rev-vdW-DF2//r²SCAN+rVV10 run on O adsorbed on clean Rh(111), coverage 1.3 nm⁻², 0.75 nm² surface cell (remark: its electronic state is in doubt; r2SCAN+rVV10 missed its lab check on level shifts; r2SCAN+rVV10's magnetism here may be an artefact) finished: electronic work function = 5.59 eV, Φ(modified) − Φ(unmodified) = 0.15 eV
rev-vdW-DF2//r²SCAN+rVV10 run on O adsorbed on clean Nb(110), coverage 19.6 nm⁻², 0.92 nm² surface cell (remark: a rebuilt layer, which a real surface needn't reach; r2SCAN+rVV10 missed its lab check on level shifts) finished: electronic work function = 4.68 eV, Φ(modified) − Φ(unmodified) = -0.03 eV
RPBE on rescaled r²SCAN geometries run on Al₃Pt₂ (P-3m1, trigonal), freestanding 1.9-nm-thick (10-10)-oriented thin film, 16 atomic planes thick, aluminum outermost on each side (remark: this method missed its lab check on elements' work functions) finished: workfunction ϕ = 3.82 eV
r²SCAN+rVV10 run on I adsorbed on clean Ir(100), coverage 10.2 nm⁻², 1.18 nm² surface cell (remark: a rebuilt layer, which a real surface needn't reach; this method missed its lab check on level shifts) finished: electronic work function = 6.00 eV, Φ(modified) − Φ(unmodified) = 0.27 eV
rev-vdW-DF2//r²SCAN+rVV10 run on initially bare HfN(100), after adsorbing 7.4 F per nm², 0.81 nm² cell (remark: r2SCAN+rVV10's magnetism here may be an artefact) finished: electronic work function = 6.23 eV, Φ(modified) − Φ(unmodified) = 3.39 eV
rev-vdW-DF2//r²SCAN+rVV10 run on O adsorbed on clean Au(111), coverage 3.4 nm⁻², 0.87 nm² surface cell (remark: a rebuilt layer, which a real surface needn't reach; r2SCAN+rVV10 missed its lab check on level shifts) finished: electronic work function = 5.83 eV, Φ(modified) − Φ(unmodified) = 0.39 eV
RPBE//r²SCAN+rVV10 run on NbN(100) slab, initially bare, with H surface coverage of 7.7 atoms per square nanometre, 0.78 nm² surface cell (remark: a rebuilt layer, which a real surface needn't reach) finished: electronic work function = 2.85 eV, Φ(modified) − Φ(unmodified) = -0.15 eV
PBEsol on rescaled r²SCAN geometries run on PdSi (Pnma), free-standing 0.52 nm thick (010) film, 3 atomic layers (remark: this method missed its lab check on elements' work functions) finished: workfunction ϕ = 4.63 eV
r²SCAN+rVV10 run on initially bare cubic TaN(100), after adsorbing 5.2 H per nm², 0.77 nm² cell (remark: r2SCAN+rVV10's magnetism here may be an artefact; the slab may be too thin; the starting surface has a lower form) finished: electronic work function = 5.11 eV, Φ(modified) − Φ(unmodified) = 1.99 eV
rev-vdW-DF2//r²SCAN+rVV10 run on I adsorbed on clean Ru(10-10), coverage 13.1 nm⁻², 0.92 nm² surface cell (remark: a rebuilt layer, which a real surface needn't reach; its electronic state is in doubt; r2SCAN+rVV10 missed its lab check on level shifts; r2SCAN+rVV10's magnetism here may be an artefact) finished: electronic work function = 5.76 eV, Φ(modified) − Φ(unmodified) = 0.75 eV
rev-vdW-DF2//r²SCAN+rVV10 run on surface formed by adsorbing 28.3 F per nm² on clean NiSi(010) (Miller indices in the Pnma cell whose shortest axis is b), 1.13 nm² surface cell (remark: a rebuilt layer, which a real surface needn't reach; the starting surface has a lower form) finished: electronic work function = 6.48 eV, Φ(modified) − Φ(unmodified) = 1.61 eV
rev-vdW-DF2 run on adlayer of chd on Al/Ru-terminated RuAl(110), 1.77 nm² cell, chd: 1,3-cyclohexadiene (remark: lies above a mixture of thinner and denser layers in rev-vdW-DF2) finished: WF at 2.8 per nm² = 3.63 eV, average Bader charge per adsorbate at a coverage of 2.8 nm⁻² = -0.57 e
DFT (r2SCAN) run on AlSc (Pm-3m, cubic), unsupported nanowire of diameter 1 nm with its axis along [111], made, 24-atom Al₁₂Sc₁₂ repeat unit (remark: this method missed its lab check on elements' work functions; partly reconstructed from the ideal cut; magnetic here, unlike the bulk, perhaps spuriously; counted from a Fermi level inside its gap) finished: workfunction ϕ = 3.52 eV
rev-vdW-DF2 run on adlayer of Me-amd on Al/Cu-terminated θ-CuAl2(101), 1.88 nm² cell, Me-amd: N,N'-dimethylacetamidinate (remark: the surface itself rearranges) finished: WF at 1.6 per nm² = 2.87 eV, average Bader charge per adsorbate at a coverage of 1.6 nm⁻² = -0.98 e, WF at 3.7 per nm² = 2.09 eV, average Bader charge per adsorbate at a coverage of 3.7 nm⁻² = -0.79 e, WF at 4.3 per nm² = 1.95 eV, average Bader charge per adsorbate at a coverage of 4.3 nm⁻² = -0.79 e
RPBE on rescaled r²SCAN geometries run on HfSi₂ (Cmcm, orthorhombic), freestanding 3.16-nm-thick (010)-oriented thin film, slab of 21 atomic layers cleaved to leave Si 2.10 Å above the underlying Hf plane on each face (remark: this method missed its lab check on elements' work functions) finished: workfunction ϕ = 5.14 eV
rev-vdW-DF2 run on Al(CH₃) adlayer on Al-terminated Ni₂Al₃(10-11), surface cell area 1.21 nm² finished: WF at 0.8 per nm² = 4.08 eV, average Bader charge per adsorbate at a coverage of 0.8 nm⁻² = 0.35 e, WF at 4.1 per nm² = 4.36 eV, WF at 5.8 per nm² = 4.41 eV, WF at 8.3 per nm² = 4.47 eV, average Bader charge per adsorbate at a coverage of 8.3 nm⁻² = -0.11 e